Computed values

Task: estimate the r2SCAN+rVV10 result for the reaction Mo(NtBu)2(NMe2)2 → Mo(NtBu)2(NMe2)* + NMe2* (Mo(NtBu)2(NMe2)2 = bis(tert-butylimido)bis(dimethylamido)molybdenum) on clean TiN (100) facet (1.78 nm² periodic slab model) (remark: this method missed its lab check on barriers).
Answer: reaction barrier from the adsorbed state 1.36 eV and ΔE‡ relative to the separated reactants -3.02 eV